WC predicts that Ba2CrSbSO5 (space group I4mm) (remark: doubtful: it includes the strain energy of another functional's geometry) has a formation energy of -1.95 eV/atom.
HSE06 predicts that CoRu3Sn8 (space group P422, #89) has a formation energy of -0.11 eV/atom.
AM05 gives Ru2Ti (space group Cmcm, #63) (remark: doubtful: it includes the strain energy of another functional's geometry) a formation energy of -0.19 eV/atom.
PET-OMAD-S (machine-learned potential) gives NbPtGe (space group P63mc) a formation energy of -0.51 eV/atom.
SevenNet-0 (machine-learned potential) predicts that ordered HgBe2S1.5Se1.5 (space group P3m1, #156) has a formation energy of -0.54 eV/atom.
r²SCAN gives ordered Cd0.75Zn0.25S0.25Te0.75 (space group Amm2, #38) a formation energy of -0.56 eV/atom.
r2SCAN+D3(BJ)-ATM gives alpha-Ga4GeO8 (space group C2/m, #12) (remark: doubtful: it includes the strain energy of another functional's geometry) a formation energy of -2.05 eV/atom.
GGA-PBEsol predicts that Ag2BInS4 (space group I-4, #82) has a formation energy of -0.37 eV/atom.
r2SCAN+D3(BJ)-ATM predicts that ClHN2Sr4 (space group R-3m, #166) has a formation energy of -1.28 eV/atom.
PET-OMat-S (machine-learned potential) gives BeHgS2 (space group Cm, #8) a formation energy of -0.53 eV/atom.
GGA-PBEsol gives BiInPTl (space group Cc, #9) a formation energy of 0.10 eV/atom.
r²SCAN gives B2Ba2CaO6 (space group R-3m, #166) a formation energy of -3.13 eV/atom.
LDA predicts that Pd4Se7S (space group P3m1) (remark: doubtful: it includes the strain energy of another functional's geometry) has a formation energy of -0.33 eV/atom.
GGA-PBEsol predicts that BiNaTe2Zr2 (space group R-3m, #166) has a formation energy of -0.70 eV/atom.
r2SCAN+rVV10 predicts that HfS4Sn (space group R3m, #160) has a formation energy of -0.96 eV/atom.
PET-MAD-S 1.6 (machine-learned potential) gives ordered HfTa0.5Nb0.5Ge (space group P-4m2, #115) a formation energy of -0.64 eV/atom.